Within r²SCAN, CuLu₃O₆ in P1̄, triclinic is found to have a Lu 5d PDOS per atom integrated over occupied states of 1.2, a centre of gravity of the occupied Lu 5d states with respect to the top of the valence band of -3.12 eV, a Lu 4f PDOS per atom integrated over occupied states of 14, a centre of gravity of the occupied Lu 4f states with respect to the top of the valence band of -2.07 eV, a Cu 3d PDOS per atom integrated over occupied states of 9.0 and a centre of gravity of the occupied Cu 3d states with respect to the top of the valence band of -3.35 eV.
UKSi₂O₇ in P4/mbm, tetragonal was studied in r2SCAN+U, where its K 3p PDOS per atom integrated over occupied states equals 6.0, its centre of gravity of the occupied K 3p states with respect to the top of the valence band equals -12.45 eV, its U 6d PDOS per atom integrated over occupied states equals 1.6, its centre of gravity of the occupied U 6d states with respect to the top of the valence band equals -4.07 eV, its U 5f PDOS per atom integrated over occupied states equals 2.5 and its centre of gravity of the occupied U 5f states with respect to the top of the valence band equals -1.60 eV.
ZnLaAsN in P6₃mc, hexagonal was studied in r²SCAN, where its As 4s PDOS per atom integrated over occupied states equals 1.7, its occupied As 4s band centre relative to EF equals -10.20 eV, its As 4p PDOS per atom integrated over occupied states equals 4.1, its occupied As 4p band centre relative to EF equals -1.77 eV, its N 2p PDOS per atom integrated over occupied states equals 4.0 and its occupied N 2p band centre relative to EF equals -1.63 eV.
Within r²SCAN, NaTlSO4 in P31c is found to have a Tl 6s PDOS per atom integrated over occupied states of 1.9, a centre of gravity of the occupied Tl 6s states with respect to the top of the valence band of -2.36 eV, a Tl 6p PDOS per atom integrated over occupied states of 0.5, a centre of gravity of the occupied Tl 6p states with respect to the top of the valence band of -2.93 eV, a S 3p PDOS per atom integrated over occupied states of 1.2 and a centre of gravity of the occupied S 3p states with respect to the top of the valence band of -5.87 eV.
La2Cr3Si4 in P21/c was studied in r²SCAN, where its Si 3p PDOS per atom integrated over occupied states equals 3.0 and its occupied Si 3p band centre relative to EF equals -2.81 eV.
Pd₃Sc₂La in P4/mmm, tetragonal was studied in r²SCAN, where its Pd 4d PDOS per atom integrated over occupied states equals 9.3 and its occupied Pd 4d band centre relative to EF equals -3.44 eV.
Within r²SCAN, GeRuSe in Pmn21 is found to have a Ge 4s PDOS per atom integrated over occupied states of 1.5, a centre of gravity of the occupied Ge 4s states with respect to the top of the valence band of -7.87 eV, a Ge 4p PDOS per atom integrated over occupied states of 2.5, a centre of gravity of the occupied Ge 4p states with respect to the top of the valence band of -2.78 eV, a Ru 4d PDOS per atom integrated over occupied states of 7.3 and a centre of gravity of the occupied Ru 4d states with respect to the top of the valence band of -2.06 eV.
Within r²SCAN, Ga₂Sr₃ in C2/c, monoclinic is found to have a Ga 4s PDOS per atom integrated over occupied states of 1.5, an occupied Ga 4s band centre relative to EF of -5.71 eV, a Ga 4p PDOS per atom integrated over occupied states of 3.1 and an occupied Ga 4p band centre relative to EF of -1.17 eV.
Cs₂B₄O₅(OH)₄·H₂O in P1̄, triclinic was studied in r²SCAN, where its O 2p PDOS per atom integrated over occupied states equals 5.0 and its centre of gravity of the occupied O 2p states with respect to the top of the valence band equals -2.87 eV.
La2Co2O5 in Pnma was studied in r2SCAN+U, where its O 2p PDOS per atom integrated over occupied states equals 5.0 and its centre of gravity of the occupied O 2p states with respect to the top of the valence band equals -3.09 eV.
Cr₂AcRbO₈ in P3̄m1, trigonal was studied in r²SCAN, where its Rb 4p PDOS per atom integrated over occupied states equals 6.0, its centre of gravity of the occupied Rb 4p states with respect to the top of the valence band equals -8.02 eV, its Cr 3d PDOS per atom integrated over occupied states equals 3.9, its centre of gravity of the occupied Cr 3d states with respect to the top of the valence band equals -3.28 eV, its Ac 6d PDOS per atom integrated over occupied states equals 0.9 and its centre of gravity of the occupied Ac 6d states with respect to the top of the valence band equals -2.45 eV.
Within r²SCAN, Ir₄YSi₂ in P4₂/mnm, tetragonal is found to have an Y 4d PDOS per atom integrated over occupied states of 2.2, an occupied Y 4d band centre relative to EF of -3.26 eV, an Ir 5d PDOS per atom integrated over occupied states of 8.0, an occupied Ir 5d band centre relative to EF of -3.54 eV, a Si 3p PDOS per atom integrated over occupied states of 2.8 and an occupied Si 3p band centre relative to EF of -4.80 eV.